DFT results

Q: What does HSE06 give for Cu at the Ti position (Cu_Ti) in rutile titanium dioxide (P42/mnm, tetragonal) (charge 0, spin 3/2, about C1 symmetry, nucleus: Cu with 6 O at 1.96 to 1.99 Å, part of the defect and with the most spin) (remark: transition-metal guests' couplings missed their lab check; a lower, rearranged state exists; the orbital term is left out, and may be large)?
A: The dipolar ⁶³Cu hyperfine coupling A_dip (A∥ = A_iso + 2A_dip) is -10.2 MHz.

Q: What does PBEsol on HSE06 geometries give for B at the Si position paired with a Cu interstitial (B_Si–Cu_i) in α-quartz silica (charge -1, spin 1/2, about C2 symmetry, nucleus: Cu with 2 O at 2.07 Å and 1 Si at 2.34 Å, part of the defect and with the most spin) (remark: transition-metal guests' couplings missed their lab check; this charge is never the stable one; the orbital term is left out, and may be large)?
A: The dipolar ⁶³Cu hyperfine coupling A_dip (A∥ = A_iso + 2A_dip) is 29.9 MHz.